DFT results

hexagonal Au3Nb4 (space group No. 191) (on the lattice of Nb4Cu3) was studied in MACE-MPA-0 (machine-learned potential) (remark: without LO-TO splitting), where its top optical phonon equals 386 cm-1.

hexagonal Zn4AgIrSi2 (space group No. 187) was studied in DFT-r2SCAN, where its energy of formation equals -0.02 eV/atom.

Within DFT-PBEsol, rhombohedral RaNa4P2 (space group No. 166) (-1% uniaxial strain along [1-100]) is found to have a lowest optical phonon at the zone centre (negative if imaginary) of 55.72 cm⁻¹.

Within DFT-HSE06, AlScIn2N4 (space group I4/mmm) (at 8 GPa) is found to have a calculated band gap of 2.43 eV.